First-principles data

compound  symmetry  system  theory  remark  result
cubic ordered BaTe0.25S0.75  Pm-3m  -  r²SCAN  -  formation energy per atom -2.28 eV per atom
monoclinic MgZnHfTiN4  P2/m  -  DFT-LDA  doubtful  me* 0.49 m_e
tetragonal CaMg2NP  P4/mmm  -  r²SCAN  -  hole effective mass mh* harmonically averaged over directions 0.203 m_e; median photon energy of the optical transitions 4.115 eV
tetragonal ordered Mg0.5Zn0.5Zr  P4mm  -  vdW-DF2  -  volume per atom 21.7 Å³ per atom
trigonal ordered GaP0.5As0.5  P3m1  under +3.38% shear between [11-20] and [1-100]  MACE-MPA-0+D3(BJ) (machine-learned potential)  without LO-TO splitting  highest-frequency Γ mode without LO–TO splitting 365 cm⁻¹
NiCo2Al3  P4/mmm  -  HSE  -  volume per atom 11.3 Å³ per atom
orthorhombic MgMnPt2  Pmmm  at 4.5 gigapascals  LDA (VWN)  -  calculated bandgap energy 0.00 eV
hexagonal HfPdNiAl  P63mc  -  r²SCAN  -  formation energy per atom -0.72 eV per atom
In5As4Sb  R3m  -  r²SCAN  -  volume per atom 29.8 Å³ per atom
orthorhombic CdAlB4  Immm  -  SevenNet-l3i5 (machine-learned potential)  -  volume per atom 10.3 Å³ per atom
rhombohedral MgY2HfO6  R-3  -  GGA-PBEsol  -  lowest zone-centre optic mode frequency (negative when imaginary) 124.0 cm⁻¹; direction-averaged optical dielectric constant 4.234; directionally averaged lattice thermal conductivity κL at 300 K 4.485 W/m-K; lattice contribution to the thermal conductivity normal to the c axis at 300 K 5.521 W/m-K; lattice thermal conductivity in the c direction at 300 K 2.412 W/m-K; orientation-averaged phonon thermal conductivity at 300 K for isotopically pure material 4.490 W/m-K
tetragonal Sr2CuInO3S  P4/nmm  (001)-plane biaxial strain: +1.6%, cell clamped out of plane  GGA-PBEsol  -  lowest zone-centre optic mode frequency (negative when imaginary) -76.04 cm⁻¹
tetragonal RbIn4I5  I4/m  biaxial ε∥ = +1.5%, (001) plane  PBE0+SOC  without LO-TO splitting  highest-frequency Γ mode without LO–TO splitting 100 cm⁻¹
tetragonal CsSrH2F  P4/mmm  (001)-plane biaxial strain: +3%, cell clamped out of plane  MN15  -  calculated Eg^dir 5.161 eV
tetragonal CdPt5As  P4/mmm  -  HSE12  -  average DOS within approximately ±0.2 eV of the Fermi level 0.304 states/eV per atom
monoclinic ordered Hg0.5Cd0.5Se  Cm  -  r²SCAN  -  lowest zone-centre optic mode frequency (negative when imaginary) 19.22 cm⁻¹